Calculated properties

| Formula | Symmetry | Case | Theory | Remark | Result |
|---|---|---|---|---|---|
| hafnon (HfSiO₄) | - | titanium–aluminum complex (Ti_Hf–Al_Si), charge +2, spin 3/2, about C1 symmetry, nucleus: Ti with 7 O at 1.93 to 2.30 Å, part of the defect, 4.64 Å from the atom with the most spin | PBEsol on HSE06 geometries | - | spin-up minus spin-down electron count in the atom's Voronoi cell -0.032 electrons |
| Rh | Fm-3m, #225 | Al_Rh-H_i pair, 108-atom host supercell | r2SCAN meta-GGA | - | pair separation r(Al–H) for the most stable structure identified 3.30 Å |
| the aqueous cleavage of the Si-Si bond of SiF3-Si(GeH3)3 (a cluster model of SiGe) by OH⁻ | - | 3 further explicit waters, etchant at 1 mol/L, associative path | LC-ωPBE-D3(BJ)/SMD//B3LYP-D4 | this method missed its lab check; the change with temperature is unreliable | log10 of the Eyring rate constant per bond (s⁻¹) at 80 °C and 1 M etchant 1.6 |
| (-111)-oriented monoclinic HfO₂ after surface hydroxylation (2.3 × 10¹⁴ terminal and 2.3 × 10¹⁴ bridging OH groups/cm²) | - | Ta atom (in C8H20N2OTa; bonded to 2 N and O, and to 2 O of the surface) of the adsorbed product of the step O-Ta(NtBu)(NEt2)2* + H2O → O-Ta(NtBu)(NEt2)(OH)* + HNEt2 (earlier: Ta(NtBu)(NEt2)3 binds at O-H and loses NEt2 as HNEt2), at a coverage of 0.76/nm² | PBEsol ΔSCF on r2SCAN+rVV10 geometries | not checked against measurements; the product may have lower forms; less sure for a transition metal in a compound | core-level Ta 4f7/2 binding-energy shift (relative to Ta bonded to 4 N in gaseous Ta(NtBu)(NEt2)3) 1.33 eV |